Calculated properties

Crystal; Case; Functional; Remark; Result
interstitial chlorine in amorphous indium zinc oxide (In:Zn = 1:3); Fermi level at the conduction band minimum, against ½Cl2; HSE06; "a learned potential made the glass; not checked against measurements"; σ(E_f) over sites, q = -1 0.24 eV
an O vacancy in amorphous Ga-Sn-Zn oxide (Ga:Sn:Zn = 1:2:4); Fermi level at the conduction band minimum, against ½O2; r2SCAN; "a learned potential made the glass; not checked against measurements"; σ(E_f) over sites, q = +2 0.84 eV
H_i in amorphous InGaZnO4 generated with a cooling rate of 3 K/ps; Fermi level at the conduction band minimum, against ½H2; DD-PBE0; "a learned potential made the glass; not checked against measurements"; σ(E_f) over sites, q = +1 0.20 eV
an O vacancy holding one H in amorphous In-Zn oxide (In:Zn = 5:1); Fermi level at the conduction band minimum, against ½O2 and ½H2; DD-PBE0; "a learned potential made the glass; not checked against measurements; some of its traps are shallow in r2SCAN, and may ionise in a larger cell; at some sites another trap is over 1 eV lower"; σ(E_f) over sites, q = -1 0.53 eV